DFT results

BeCdHg3S5 (P1); DFT (PBEsol); mixing enthalpy with respect to I-4 BeCd4S5 and I-4 BeHg4S5: 0.300 meV/atom